{"compound": "monoclinic LiGeVO5", "space_group": "P2_1/m", "method": "r2SCAN", "volume [Å³ per atom]": 12}
{"compound": "YCoGa4", "space_group": "Cmcm", "method": "r2SCAN", "interband ε2 (0.5 eV)": 48, "interband ε2 (0.75 eV)": 54, "interband ε2 (1 eV)": 40, "interband ε2 (1.25 eV)": 34, "interband ε2 (1.5 eV)": 27, "interband ε2 (2 eV)": 24}
{"compound": "monoclinic Sr2NiTeO6", "space_group": "P2_1/c", "method": "r2SCAN+U", "electrons per atom (filled shells, O 2p)": 5.2, "band centre from the valence band top (filled shells, O 2p) [eV]": -2.10}
{"compound": "Rh8SnSb2", "space_group": "Immm", "method": "r2SCAN", "volume [Å³ per atom]": 16}
{"compound": "tetragonal LiFeI4", "space_group": "P-42c", "method": "r2SCAN+U+rVV10", "mean Bader charge (Li) [e]": 0.89, "mean Bader charge (Fe) [e]": 1.15, "mean Bader charge (I) [e]": -0.51}
{"compound": "tetragonal Li4OCl2", "space_group": "I4/mmm", "method": "r2SCAN", "quadrupole coupling size (Cl) [MHz]": 0.102, "highest NQR line (Cl) [MHz]": 0.051}
{"compound": "C10H8N2O6V2Zn", "space_group": "P-1", "method": "r2SCAN+rVV10", "hole mass (at 2° from b) [m_e]": 2.1, "hole mass (at 2° from the normal to the bc plane) [m_e]": 32}
{"compound": "tetragonal CrFe2AlC", "space_group": "P4/mmm", "method": "r2SCAN", "interband ε2 (0.5 eV)": 40, "interband ε2 (0.75 eV)": 37, "interband ε2 (1 eV)": 26, "interband ε2 (1.25 eV)": 24, "interband ε2 (1.5 eV)": 21, "interband ε2 (2 eV)": 17}
{"compound": "orthorhombic CsNd2Ag3Te5", "space_group": "Cmcm", "method": "r2SCAN+rVV10 shifted to the HSE06 gap", "refractive index at long wavelengths": 2.92, "electronic permittivity": 8.54, "refractive index at 589 nm": 3.71, "birefringence at long wavelengths": 0.180, "birefringence at 589 nm": 0.215, "onset of direct absorption at 1 per μm [eV]": 2.04}
{"compound": "tetragonal ordered Cs0.5K0.5CaSb", "space_group": "P4mm", "method": "r2SCAN+rVV10", "hole mass (in the ab plane) [m_e]": 3.3, "hole mass (along c) [m_e]": 3.4}
{"compound": "trigonal PbMnBr6", "space_group": "P-31m", "method": "r2SCAN+U+rVV10", "other spins edge below the valence band top [eV]": 0.05, "other spins edge above the conduction band bottom [eV]": 2.17}
{"compound": "tetragonal Ti2Ru3Ga", "space_group": "P4/mmm", "method": "r2SCAN", "permittivity at 633 nm (ε1)": 22, "permittivity at 633 nm (ε2)": 25}
{"compound": "hexagonal Zr3NiRh2Al3", "space_group": "P-62m", "method": "r2SCAN", "interband ε2 (3 eV)": 15, "interband ε2 (5 eV)": 9.7}
{"compound": "BaMgPtAg", "space_group": "R3m", "method": "r2SCAN", "shear modulus [GPa]": 23.3, "Young's modulus [GPa]": 60.1, "Poisson ratio": 0.29, "density [g/cm³]": 7.36, "hydrostatic bulk modulus [GPa]": 47.1, "universal anisotropy index": 0.15}
{"compound": "Na2AgNbSe4", "space_group": "I-42m", "method": "r2SCAN", "calculated band gap [eV]": 1.2}
{"compound": "HoFe2Si2", "space_group": "I4/mmm", "method": "r2SCAN", "mean spins with what they induce (Fe) [μB]": 2.49}